DFT results

Task: estimate the transition-state theory on ωB97M-V//r2SCAN+rVV10 result for the etch step (*O)2SiF2 + CF3(g) → (*O)SiF2• + *OCF3 (CF3• breaking the Si-O back bond, from the O side; once the site has reacted with 1 HF) on non-crystalline SiO2 with 4.1 F atoms per square nanometre (initial first coordination shell of one Si: F at 1.56, 1.57 Å and O at 1.60, 1.60 Å, in-plane cell area 1.45 nm²) (remark: r2SCAN+rVV10 missed its lab check on barriers; a structure isn't fully relaxed; one patch of a glass that a learned potential made; one site of one small amorphous model; semilocal DFT tends to lower or remove radicals' barriers; the surface is metastable, as it has a lower form).
Answer: log10 of the rate of crossing the barrier in s⁻¹ (from the gas at 1 Torr, per free site, 25 °C) -56.0, log10 of the rate of crossing the barrier in s⁻¹ (from the gas at 1 Torr, per free site, 250 °C) -31.3 and log10 of the rate of crossing the barrier in s⁻¹ (from the gas at 1 Torr, per free site, 600 °C) -17.9

Task: estimate the transition-state theory on rev-vdW-DF2//r2SCAN+rVV10 result for the etch step (*Ge)3GeBr + H2O(g) → (*Ge)2GeBr(OH) + *GeH (H2O breaking the Ge-Ge back bond) on Ge(111) covered by 1 ML Br (one per top Ge atom) (1.25 nm² slab cell) (remark: r2SCAN+rVV10 missed its lab check on barriers).
Answer: log10 of the rate of crossing the barrier in s⁻¹ (from the gas at 1 Torr, per free site, 25 °C) -37.5, log10 of the rate of crossing the barrier in s⁻¹ (from the gas at 1 Torr, per free site, 250 °C) -20.5, log10 of the rate of crossing the barrier in s⁻¹ (from the gas at 1 Torr, per free site, 600 °C) -11.3 and log10 of the rate constant of crossing the barrier in s⁻¹ (from the adsorbed state, 25 °C) -30.6